{"compound": "VTaN2", "space_group": "No. 38", "system": "+1.6% biaxial strain in the (001) plane, other dimensions held", "method": "SCAN", "remark": "doubtful", "density of states within about 0.2 eV of the Fermi level [states/eV per atom]": 0.079}
{"compound": "2H-silver", "system": "+0.75% biaxial strain in the (0001) plane", "method": "SCC-DFTB (tight binding)", "density of states within about 0.2 eV of the Fermi level [states/eV per atom]": 0.354, "mean Fermi velocity [10⁵ m/s]": 11.15, "energy relative to the unstrained cell [meV/atom]": 0.856, "mean in-plane stress, positive in tension [GPa]": 0.971}
{"compound": "YPb3", "space_group": "Pm-3m", "method": "PBEsol+SOC", "remark": "doubtful", "density of states within about 0.2 eV of the Fermi level [states/eV per atom]": 0.578, "mean Fermi velocity [10⁵ m/s]": 5.066}
{"compound": "Y4BiAsO4", "space_group": "C2/m", "method": "MS2", "density of states within about 0.2 eV of the Fermi level [states/eV per atom]": 0.132}
{"compound": "LuBr2", "space_group": "No. 225", "method": "DFT-PBEsol", "density of states within about 0.2 eV of the Fermi level [states/eV per atom]": 0.846, "mean Fermi velocity [10⁵ m/s]": 3.749, "Drude plasma energy (mean over directions) [eV]": 3.912, "resistivity times mean free path, ρλ (mean over directions) [10⁻¹⁶ Ω m²]": 14.57}
{"compound": "WTi4C5", "space_group": "No. 166", "system": "+1% uniaxial strain along [0001]", "method": "DFT-PBEsol", "density of states within about 0.2 eV of the Fermi level [states/eV per atom]": 0.234, "energy relative to the unstrained cell [meV/atom]": 1.351, "uniaxial stress, positive in tension [GPa]": 4.615}
{"compound": "Al3Cu3Co2", "space_group": "No. 187", "method": "DFT-PBE", "density of states within about 0.2 eV of the Fermi level [states/eV per atom]": 0.667, "spin polarisation near the Fermi level [%]": -3.86, "largest spin moment on one atom [μB]": 0.158}
{"compound": "ZrOTe", "space_group": "No. 119", "method": "DFT-PBEsol", "remark": "doubtful", "density of states within about 0.2 eV of the Fermi level [states/eV per atom]": 0.186}
{"compound": "sulfur (S)", "space_group": "No. 55", "system": "+1% uniaxial strain along [001]", "method": "r2SCAN+rVV10", "density of states within about 0.2 eV of the Fermi level [states/eV per atom]": 0.474, "mean Fermi velocity [10⁵ m/s]": 7.676}
{"compound": "NbMo3", "space_group": "P2/m", "method": "DFT-PBEsol", "density of states within about 0.2 eV of the Fermi level [states/eV per atom]": 0.493, "mean Fermi velocity [10⁵ m/s]": 7.044}
{"compound": "As", "space_group": "Pm-3m", "method": "BLYP", "density of states within about 0.2 eV of the Fermi level [states/eV per atom]": 0.489, "mean Fermi velocity [10⁵ m/s]": 15.18}
{"compound": "Ru3LaSi2", "space_group": "No. 191", "method": "vdW-DF", "density of states within about 0.2 eV of the Fermi level [states/eV per atom]": 0.987}
{"compound": "zirconium ditelluride (ZrTe2)", "system": "two-dimensional structure", "method": "DFT-PBE", "density of states within about 0.2 eV of the Fermi level [states/eV per atom]": 0.293}
{"compound": "TiSiCSn", "space_group": "Pmn21", "method": "DFT (LDA)", "density of states within about 0.2 eV of the Fermi level [states/eV per atom]": 0.589}
{"compound": "Hg2La", "space_group": "No. 191", "method": "DFT (r2SCAN)", "density of states within about 0.2 eV of the Fermi level [states/eV per atom]": 0.655, "mean Fermi velocity [10⁵ m/s]": 5.775}
{"compound": "Ru2Nb", "space_group": "No. 227", "method": "rSCAN", "density of states within about 0.2 eV of the Fermi level [states/eV per atom]": 1.194}